Simulation summary

* rhombohedral Y$_{2}$N (space group #166): DFT-r2SCAN maximum atomic magnetic moment μ$_{max}$ 0.13 μ_B, volume magnetization μ$_{0M}$ 0.00 T, absolute value of the spin polarization at E$_{F}$ 0.00 %, energy by which FM order is favored over the best competing order -15 meV per magnetic atom